Computed values

HSE06 predicts that the vacancy–Si complex (V_N–Si_Al) in aluminum nitride (charge -1, spin 1/2, about Cs symmetry, nucleus: Al with 4 N at 1.89 to 1.91 Å, 3.33 Å from the atom with the most spin, mean of 2 alike) (remark: the isotropic part lacks core polarization) has an isotropic ²⁷Al HFCC of 17.7 MHz and a b(²⁷Al) = (A∥ − A_iso)/2 of 1.11 MHz.